Simulation summary

gas-phase reaction W(OEt)6 → W(OH)(OEt)5 + C2H4
functional: PBE0-D3(BJ)
remark: not checked against measurements
heat of reaction at 298 K (ΔH, negative if exothermic): 78.9 kJ mol⁻¹
entropy of reaction at 298 K and 1 bar: 173 J/(mol K)

gas-phase silylation reaction RuF5 + SiH4 → Ru(SiH3)F4 + HF
functional: PW6B95-D3(BJ)//ωB97X-D3(BJ)
remark: not checked against measurements; spin-contaminated; a species has a lower, rearranged form; a species is a high-lying doublet, not what would really form
heat of reaction ΔH at 298 K: -117.7 kJ mol⁻¹

gas-phase reaction InH2(OSiMe3) → InH + SiMe3(OH)
functional: ωB97M(2)//PBE0-D3(BJ)
remark: not checked against measurements
heat of reaction at 298 K (ΔH, negative if exothermic): 60.9 kJ mol⁻¹

gas-phase silylation reaction WBr5 + SiH4 → W(SiH3)Br4 + HBr
functional: PBE0-D3(BJ)//ωB97X-D3(BJ)
remark: not checked against measurements; strong spin-orbit coupling is left out
heat of reaction ΔH at 298 K: 62.6 kJ mol⁻¹

vapor-phase conversion of RhH(CO)3 into RhH2I(CO)3 via HI oxidative addition
functional: PW6B95-D3(BJ)//ωB97X-D3(BJ)
remark: the same calculation in ωB97M-V missed its lab check on transition metals' reaction enthalpies; the path may end in a higher isomer of the product
heat of reaction ΔH at 298 K: -71.6 kJ mol⁻¹

gas-phase reaction Sb(iBu)3 → SbH(iBu)2 + Me2C=CH2
functional: PBE0-D3(BJ)
remark: not checked against measurements
heat of reaction at 298 K (ΔH, negative if exothermic): 99.5 kJ mol⁻¹
entropy of reaction at 298 K and 1 bar: 187 J/(mol K)

gas-phase reaction CH3CHCHCCH → CH2CHCHCCH + H
functional: ωB97M(2)//PBE0-D3(BJ)
ΔH_rxn at 298 K: 352.5 kJ mol⁻¹

the gas-phase ligand exchange WCl5 + Si2H6 → WHCl4 + SiH3SiH2Cl
functional: CCSD(T)//ωB97X-D3(BJ)
remark: not checked against measurements; strong spin-orbit coupling is left out
heat of reaction ΔH at 298 K: 0.0 kJ mol⁻¹

gas-phase reaction Al(EtCp)(CH3)2 → Al(cyclo[C(CH2CH2)CHCHCHCH])(CH3) + CH4
functional: CCSD(T)//PBE0-D3(BJ)
remark: not checked against measurements
ΔH_rxn at 298 K: 59.2 kJ mol⁻¹

gas-phase protolysis Ti(N(CH3)2)4 + CH3OH → Ti(N(CH3)2)3(CH3O) + HN(CH3)2
functional: PW6B95-D3(BJ)//ωB97X-D3(BJ)
remark: the same calculation in ωB97M-V missed its lab check on transition metals' reaction enthalpies
heat of reaction ΔH at 298 K: -61.4 kJ mol⁻¹

gas-phase reaction As(NEt2)3 + H2O → As(NEt2)2(OH) + HNEt2
functional: ωB97M-V//PBE0-D3(BJ)
remark: not checked against measurements
heat of reaction at 298 K (ΔH, negative if exothermic): -24.1 kJ mol⁻¹
Gibbs energy change on reaction at 298 K and 1 bar: -37 kJ mol⁻¹
Gibbs energy change on reaction at 500 K and 1 bar: -47 kJ mol⁻¹
Gibbs energy change on reaction at 700 K and 1 bar: -56 kJ mol⁻¹

vapor-phase conversion of CuCl into CuH(OH)Cl via H2O oxidative addition
functional: PBE0-D3(BJ)//ωB97X-D3(BJ)
remark: the same calculation in ωB97M-V missed its lab check on transition metals' reaction enthalpies; a species has a lower, rearranged form; a species is a high-lying triplet, not what would really form
heat of reaction ΔH at 298 K: 223.5 kJ mol⁻¹

gas-phase reaction La(OtBu)3 → La(OH)(OtBu)2 + Me2C=CH2
functional: r²SCAN-D4//PBE0-D3(BJ)
remark: not checked against measurements
heat of reaction at 298 K (ΔH, negative if exothermic): 71.5 kJ mol⁻¹

gas-phase reaction CF2CO → CF2 + CO
functional: RPBE//PBE0-D3(BJ)
remark: not checked against measurements
ΔH_rxn at 298 K: 31.3 kJ mol⁻¹

gas-phase reaction AlMe3 + H2O → AlMe2(OH) + CH4
functional: CCSD(T)//PBE0-D3(BJ)
remark: not checked against measurements
heat of reaction at 298 K (ΔH, negative if exothermic): -146.8 kJ mol⁻¹

SiH4 + HI → SiH3I + H2 (gas-phase protonolysis)
functional: r²SCAN-D4//ωB97X-D3(BJ)
heat of reaction ΔH at 298 K: -66.9 kJ mol⁻¹